Compound & Symmetry & Case & Method & Calculated band gap [eV] \\
\hline
Nb$_{3}$V & Cmcm & -3% uniaxial strain along [001] & DFT (LDA) & 0.00 \\